Computed values

Compound & Space group & Case & Theory & Remark & Result \\
\hline
monoclinic CaGaI$_3$ & C2/m & neutral missing gallium atom (VGa), relative to the pure elements, supercell of 30 atoms & MACE-MPA-0 (machine-learned potential) & - & E$_f$ 0.34 eV \\
trigonal BaTiV$_2$O$_8$ & P-3m1 & (10-10) facet, thickness t = 4.8 Å & r2SCAN+D3(BJ) & - & electron affinity χ 3.86 eV \\
orthorhombic ordered Ta$_{1.5}$Nb$_{0.5}$CN & Pmm2 & - & r2SCAN+SOC & - & DOS within ~0.4 eV of E$_F$ 0.484 states/eV per atom \\
triclinic Hf$_2$Nb$_{16}$C$_{15}$ & P1 & two widely spaced dopants & r2SCAN+rVV10+SOC & - & DOS within ~0.4 eV of E$_F$ 0.302 states/eV per atom \\
NaLi2CrO4 & I-42m & (100) surface, 10.0 Å film & DFT-HSE06 & - & max. atomic spin moment m$_s$ 0.862 μB \\
monoclinic Mg$_4$Pd$_2$Sn$_5$ & P2/m & substitutional antimony impurity at the tin site (SbSn) (site 2 of 3), 1/15 substitution & DFT-PBEsol & doubtful & ΔE$_{sub}$ 0.05 eV \\
tetragonal Hf$_2$WSi$_2$ & P4/mbm & (100) facet, thickness t = 6.6 Å & DFT-PBEsol & - & WF 4.18 eV \\
trigonal Ti$_6$N$_2$O & P-31m & neutral missing titanium atom (VTi), relative to the pure elements, supercell of 27 atoms & DFT (LDA) & doubtful: it includes the strain energy of another functional's geometry & E$_f$ 3.96 eV \\
tetragonal Np$_2$Ni$_2$In & P4/mbm & - & LDA+SOC & not the ground state & DOS within ~0.2 eV of E$_F$ 2.633 states/eV per atom; max. atomic spin moment m$_s$ 2.743 μB; maximum absolute local orbital moment 2.916 μB \\
rhombohedral In$_3$Se & R-3m & (11-20) facet, thickness t = 3.9 Å & rev-vdW-DF2 & - & DOS within ~0.2 eV of E$_F$ 0.342 states/eV per atom \\
tetragonal CaMg$_4$Ag$_2$ & P4$_2$/mnm & - & PET-OMAD-S (machine-learned potential) & - & arithmetic mean of the Voigt and Reuss shear moduli 18.49 GPa; isotropic Young's modulus in the Voigt–Reuss–Hill (VRH) scheme 48.65 GPa; elastic modulus C$_{11}$ 55.77 GPa; elastic modulus C$_{12}$ 33.40 GPa; elastic modulus C$_{13}$ 37.21 GPa; elastic modulus C$_{33}$ 73.91 GPa \\
rhombohedral Cu$_2$Cr$_3$SbSe$_8$ & R-3m & neutral chromium on the copper site (CrCu), simulation box of 28 atoms & PBEsol+DMFT & - & largest screened d-shell local moment in the paramagnetic phase 4.312 μB; max. d-shell μ$_{inst}$ 4.406 μB \\
orthorhombic ordered In$_{0.5}$Al$_{0.5}$P$_{0.25}$Sb$_{0.5}$As$_{0.25}$ & Cmm2 & - & DFT-r2SCAN & - & longitudinal wave speed c$_L$ in a polycrystal 4.655 km/s; aggregate shear-wave velocity V$_S$ 2.603 km/s; Debye temperature derived from elastic moduli 284.2 K \\
monoclinic AgCu$_4$Zn$_8$ & C2/m & neutral silver on the copper site (AgCu), simulation box of 26 atoms & DFT-r2SCAN & - & DOS within ~0.4 eV of E$_F$ 0.197 states/eV per atom \\
trigonal PtTiNb$_2$S$_8$ & P3m1 & neutral platinum on the sulfur site (PtS) (site 5 of 8), simulation box of 36 atoms & GFN1-xTB (tight binding) & - & DOS within ~0.4 eV of E$_F$ 0.958 states/eV per atom \\
trigonal Ta$_2$WAlC$_2$ & P3m1 & neutral missing aluminum atom (VAl) (next to 6 Al, 3 Ta and 3 W), simulation box of 48 atoms & DFT-HSE06 & - & DOS within ~0.4 eV of E$_F$ 0.243 states/eV per atom \\